First-principles data

[GGA-PBE] monoclinic Sn2Ge2SSe3 (space group #6), two-dimensional crystal, 2-layer-thick film: directionally averaged hole effective mass (harmonic mean) = 0.281 m_e
[GGA-PBEsol] Ta3Nb5N8 (space group Pm), neutral N vacancy (site 2 of 4), 32-atom cell, from the pure elements: formation enthalpy = 3.06 eV
[GGA-PBE] HfSnMoS6, two-dimensional crystal (remark: doubtful: the gap is so narrow that the bands may be inverted): electron band mass = 0.43 m_e
[GGA-PBEsol] ferroelectric LiNbO3 (11-20), 7.7 Å thick film: ionization energy = 7.21 eV